Calculated properties

compound	case	method	remark	result
homogeneous gas-phase protolytic reaction between IrF6 and HCl producing IrClF5 and HF	-	ωB97M-V//ωB97X-D3(BJ)	-	Eckart transmission coefficient for the highest-energy transition state at 100 °C 1; Eckart transmission coefficient for the highest-energy transition state at 200 °C 1; Eckart transmission coefficient for the highest-energy transition state at 300 °C 1; Eckart transmission coefficient for the highest-energy transition state at 400 °C 1
homogeneous gas-phase protolytic reaction between SiH(CH3)3 and N2H4 producing Si(CH3)3(NHNH2) and H2	-	ωB97M-V//ωB97X-D3(BJ)	-	Eckart transmission coefficient for the highest-energy transition state at 100 °C 2.3; Eckart transmission coefficient for the highest-energy transition state at 200 °C 1.6; Eckart transmission coefficient for the highest-energy transition state at 300 °C 1.4; Eckart transmission coefficient for the highest-energy transition state at 400 °C 1.3
ScCl3 + SiH4 → Sc(SiH3)Cl2 + HCl (silylation, gas phase)	-	ωB97M-V//ωB97X-D3(BJ)	-	Eckart transmission coefficient for the highest-energy transition state at 100 °C 1; Eckart transmission coefficient for the highest-energy transition state at 200 °C 1; Eckart transmission coefficient for the highest-energy transition state at 300 °C 1; Eckart transmission coefficient for the highest-energy transition state at 400 °C 1
gas-phase reaction HfI4 + SiCl(OSiH3)3 → HfClI3 + SiI(OSiH3)3	second reactant: a molecular model of a chloride; surface modeled: silica	ωB97M-V//ωB97X-D3(BJ)	another of the model's groups binds in the highest saddle, which may lie too low	Eckart transmission coefficient for the highest-energy transition state at 100 °C 1; Eckart transmission coefficient for the highest-energy transition state at 200 °C 1; Eckart transmission coefficient for the highest-energy transition state at 300 °C 1; Eckart transmission coefficient for the highest-energy transition state at 400 °C 1
gas-phase oxidative addition of SiH4 to MoCl4 to form MoH(SiH3)Cl4	-	ωB97M-V//ωB97X-D3(BJ)	-	Eckart tunnelling correction κ at 100 °C for the highest transition state in the singlet channel 1; Eckart tunnelling correction κ at 200 °C for the highest transition state in the singlet channel 1; Eckart tunnelling correction κ at 300 °C for the highest transition state in the singlet channel 1; Eckart tunnelling correction κ at 400 °C for the highest transition state in the singlet channel 1
gas-phase reaction HN(CH3)2 + SiF(OSiH3)3 → HF + Si(OSiH3)3(N(CH3)2)	second reactant: a molecular model of a fluoride; surface modeled: silica	ωB97M-V//ωB97X-D3(BJ)	-	Eckart transmission coefficient for the highest-energy transition state at 100 °C 1; Eckart transmission coefficient for the highest-energy transition state at 200 °C 1; Eckart transmission coefficient for the highest-energy transition state at 300 °C 1; Eckart transmission coefficient for the highest-energy transition state at 400 °C 1
homogeneous gas-phase protolytic reaction between NbBr5 and HCOOH producing Nb(HCOO)Br4 and HBr	-	ωB97M-V//ωB97X-D3(BJ)	-	Eckart transmission coefficient for the highest-energy transition state at 100 °C 1; Eckart transmission coefficient for the highest-energy transition state at 200 °C 1; Eckart transmission coefficient for the highest-energy transition state at 300 °C 1; Eckart transmission coefficient for the highest-energy transition state at 400 °C 1
the gas-phase ligand exchange BBr3 + Zn(C2H5)2 → BBr2CH2CH3 + Zn(C2H5)Br	-	ωB97M-V//ωB97X-D3(BJ)	-	Eckart transmission coefficient for the highest-energy transition state at 100 °C 1; Eckart transmission coefficient for the highest-energy transition state at 200 °C 1; Eckart transmission coefficient for the highest-energy transition state at 300 °C 1; Eckart transmission coefficient for the highest-energy transition state at 400 °C 1